Calculated properties

| Compound | Space group | Case | Theory | Result | lab value |
|---|---|---|---|---|---|
| Th-Ni-Ir compound Th4Ni3Ir | #11 | spin-paired calculation | DFT (r2SCAN) | mass density 12.25 g cm⁻³; cohesive energy (E_coh) 6.16 eV/atom; density of states at the Fermi level 0.809 per eV per atom | - |
| nickel manganese chloride NiMnCl6 | #148 | - | r2SCAN+rVV10 | mass density 3.45 g cm⁻³; formation energy with respect to competing phases 69 meV per atom; cohesive energy (E_coh) 3.12 eV/atom | - |
| rubidium copper fluoride RbCu2F6 | #141 | - | DFT (r2SCAN) | mass density 4.18 g cm⁻³; formation energy with respect to competing phases -23 meV per atom; cohesive energy (E_coh) 3.65 eV/atom; density of states at the Fermi level 0.12 per eV per atom | - |
| yttrium scandium copper germanide YScCu2Ge2 | #164 | - | DFT (r2SCAN) | mass density 6.35 g cm⁻³; formation energy with respect to competing phases 20 meV per atom; cohesive energy (E_coh) 4.67 eV/atom; density of states at the Fermi level 0.29 per eV per atom | - |
| Nb-Ga compound Nb7Ga | #229 | - | DFT-PBE | mass density 8.40 g cm⁻³; formation energy with respect to competing phases 41 meV per atom; cohesive energy (E_coh) 6.52 eV/atom; density of states at the Fermi level 1.13 per eV per atom | - |
| lithium calcium rhodium chloride LiCaRhCl6 | #146 | - | DFT (r2SCAN) | mass density 2.78 g cm⁻³; cohesive energy (E_coh) 3.62 eV/atom | - |
| CdCN2 | #166 | - | r2SCAN+rVV10 | mass density 4.85 g cm⁻³; formation energy with respect to competing phases -27 meV per atom; cohesive energy (E_coh) 4.71 eV/atom | - |
| Zr3Te2S4 | #156 | - | r2SCAN+rVV10 | mass density 4.75 g cm⁻³; formation energy with respect to competing phases 14 meV per atom; cohesive energy (E_coh) 5.45 eV/atom; density of states at the Fermi level 0.12 per eV per atom | - |
| Li7NH4 | #139 | - | DFT (r2SCAN) | mass density 1.08 g cm⁻³; formation energy with respect to competing phases 107 meV per atom; cohesive energy (E_coh) 2.45 eV/atom | - |
| iron uranium oxide Fe2UO6 | #136 | - | r2SCAN+U | mass density 6.98 g cm⁻³; formation energy with respect to competing phases 16 meV per atom | - |
| FePdF5 | C2/c | - | DFT (r2SCAN) | mass density 4.58 g cm⁻³; formation energy with respect to competing phases 42 meV per atom; cohesive energy (E_coh) 3.94 eV/atom | - |
| rubidium hafnium fluoride RbHfF5 | #123 | - | DFT (r2SCAN) | mass density 4.29 g cm⁻³; formation energy with respect to competing phases 70 meV per atom; cohesive energy (E_coh) 5.43 eV/atom | - |
| lead iodide PbI2 | #189 | - | DFT-PBE | mass density 6.82 g cm⁻³; formation energy with respect to competing phases 144 meV per atom; cohesive energy (E_coh) 2.38 eV/atom | PbI2 (P-3m1): density = 6.2 g/cm³ (300 K), cohesive energy = 2.02 eV per atom (heats of formation) |
| SiHF3 | #35 | - | optB86b-vdW | mass density 1.86 g cm⁻³ | - |
| RbAgTe | P63/mmc | - | DFT-PBE | mass density 4.96 g cm⁻³; formation energy with respect to competing phases -62 meV per atom; cohesive energy (E_coh) 2.57 eV/atom | - |
| MgZr3Te6 | R-3 | - | DFT (r2SCAN) | mass density 6.00 g cm⁻³; formation energy with respect to competing phases 21 meV per atom; cohesive energy (E_coh) 4.29 eV/atom; density of states at the Fermi level 0.46 per eV per atom | - |
| cobalt palladium bromide CoPdBr5 | #15 | - | r2SCAN+rVV10 | mass density 5.32 g cm⁻³; formation energy with respect to competing phases 87 meV per atom; cohesive energy (E_coh) 2.79 eV/atom | - |
| CsAgSi2Te4 | P2/m | - | r2SCAN+rVV10 | mass density 4.66 g cm⁻³; formation energy with respect to competing phases 72 meV per atom; cohesive energy (E_coh) 3.26 eV/atom; density of states at the Fermi level 0.05 per eV per atom | - |
| RbMn2AlO6 | Cmcm | - | r2SCAN+rVV10 | mass density 3.81 g cm⁻³; formation energy with respect to competing phases 6 meV per atom; cohesive energy (E_coh) 5.30 eV/atom | - |
| rubidium mercury beryllium fluoride Rb2HgBeF6 | #225 | - | DFT (r2SCAN) | mass density 5.91 g cm⁻³; formation energy with respect to competing phases 154 meV per atom; cohesive energy (E_coh) 3.75 eV/atom | - |
| Zn2(NH2)Cl3 | C2 | - | DFT (r2SCAN) | mass density 2.98 g cm⁻³; cohesive energy (E_coh) 3.04 eV/atom | - |
| Ti-Mn-Be compound TiMnBe | #63 | - | r2SCAN+rVV10 | mass density 4.98 g cm⁻³; formation energy with respect to competing phases 78 meV per atom; cohesive energy (E_coh) 4.23 eV/atom; density of states at the Fermi level 0.83 per eV per atom | - |
| Sn5Ge2As2Te10 | #166 | - | r2SCAN+rVV10 | mass density 6.44 g cm⁻³; cohesive energy (E_coh) 3.11 eV/atom; density of states at the Fermi level 0.05 per eV per atom | - |
| beryllium aluminum boride Be2AlB | #107 | - | DFT (r2SCAN) | mass density 2.30 g cm⁻³; formation energy with respect to competing phases 440 meV per atom; cohesive energy (E_coh) 3.97 eV/atom; density of states at the Fermi level 0.22 per eV per atom | - |
| ScV2Sb | Fm-3m | - | DFT (r2SCAN) | mass density 6.22 g cm⁻³; cohesive energy (E_coh) 4.35 eV/atom | - |
| YNi2Ge2 | I4/mmm | - | DFT (r2SCAN) | mass density 7.34 g cm⁻³; formation energy with respect to competing phases -46 meV per atom; cohesive energy (E_coh) 4.95 eV/atom; density of states at the Fermi level 0.61 per eV per atom | - |
| ThV6Sn6 | P6/mmm | - | r2SCAN+rVV10 | mass density 8.56 g cm⁻³; formation energy with respect to competing phases 28 meV per atom; cohesive energy (E_coh) 4.62 eV/atom; density of states at the Fermi level 0.47 per eV per atom | - |
| molybdenum rhenium carbide Mo5Re2C5 | #187 | - | DFT (r2SCAN) | mass density 11.35 g cm⁻³; formation energy with respect to competing phases 72 meV per atom; cohesive energy (E_coh) 6.84 eV/atom; density of states at the Fermi level 0.49 per eV per atom | - |
| U2O2Te | #164 | - | DFT (r2SCAN) | mass density 10.28 g cm⁻³; formation energy with respect to competing phases 15 meV per atom; cohesive energy (E_coh) 6.45 eV/atom; density of states at the Fermi level 0.05 per eV per atom | - |
| CrNbVO6 | P42nm | - | r2SCAN+U | mass density 5.13 g cm⁻³; formation energy with respect to competing phases 6 meV per atom | - |
| lead copper osmium oxide Pb4Cu3OsO12 | #146 | - | DFT (r2SCAN) | mass density 9.27 g cm⁻³; formation energy with respect to competing phases 87 meV per atom; cohesive energy (E_coh) 4.19 eV/atom; density of states at the Fermi level 0.23 per eV per atom | - |
| rubidium rhenium oxide RbReO4 | #121 | - | optB86b-vdW | mass density 4.42 g cm⁻³ | RbReO4 (H0_4, I41/a): density = 4.99 g/cm³ |